Computed values

Compound  Symmetry  System  Functional  Remark  Result
strontium zinc fluoride (SrZn2F6)  C2/m  (010)-oriented surface, 4.0 Å thick film  r2SCAN  -  ionisation energy 8.1 eV
Mg3ZnC4N8  C2  -  HSE06  -  energy relative to the composition-weighted average of ZnCN2 and MgCN2 in their I-42d forms 0.464 meV/atom
W3MoS7Se  Pm  neutral W on the S site (site 5 of 7), 24 atoms per supercell  HSE06  -  calculated largest gap near EF 0.551 eV; calculated occupied-unoccupied gap 0.551 eV; net spin magnetic moment per cell 2 μB; largest atomic spin magnetic moment 1.406 μB
zirconium rhodium platinum silicide (Zr2RhPt3Si4)  P-4m2  W on the Zr site, 1 out of 8  HSE06  doubtful: it includes the strain energy of another functional's geometry  substitution energy 4.5 eV
In2Pd4SnSbBi2  Cm  -  SOGGA  -  mean atomic volume 22 Å³/atom
strontium palladium indium arsenide (Sr2Pd4InAs3)  C222  Na on the Sr site, 1 out of 6  PBEsol  -  substitution energy 1.9 eV
Pd2Ni3GeSi3  Amm2  neutral Ge vacancy, 36-atom cell, from the pure elements  r2SCAN  -  defect formation enthalpy ΔHf -0.7 eV
MoP  P3m1  Cu substituting for Mo, 1 in 18  HSE06  doubtful  substitution energy 2.5 eV
Mg-Pd-Bi compound Mg2PdBi  P4/mmm  neutral Pd on the Mg site, 32 atoms per supercell, pure elements as reference  HSE06  doubtful: it includes the strain energy of another functional's geometry  defect formation enthalpy ΔHf -0.2 eV
CdSnGe2O6  C2/c  (001) surface, 10.5 Å film  LDA  doubtful: it includes the strain energy of another functional's geometry  specific surface energy 0.8 J/m^2
monoclinic ZrO2  P21/c  Mg substituting for Zr, 1 in 8  HSE06  -  substitution energy 8.2 eV
ReO3-type CaZrF6  -  -  N12  -  calculated minimum vertical band gap 7.033 eV
Cu4Al  -  (110) film, about 12 Å thick ({210} on the underlying cubic axes), with Pt for the outermost Cu  optPBE-vdW  -  work function 5.0 eV
W-Ir-Rh compound WIrRh2  Amm2  neutral Rh monovacancy (site 3 of 3), 32 atoms per supercell  r2SCAN  -  density of states N(E) averaged over approximately EF ± 0.4 eV 0.608 states/eV per atom
indium gallium selenide (InGaSe3)  C2/m  neutral Se monovacancy (2-fold site), 30 atoms per supercell  HSE06+D3(BJ)  -  calculated largest gap near EF 1.167 eV; calculated occupied-unoccupied gap 1.167 eV
TiAg3Zn12  P4/mmm  neutral Ag vacancy (site 2 of 2), 32-atom cell  r2SCAN  -  density of states N(E) averaged over approximately EF ± 0.4 eV 0.325 states/eV per atom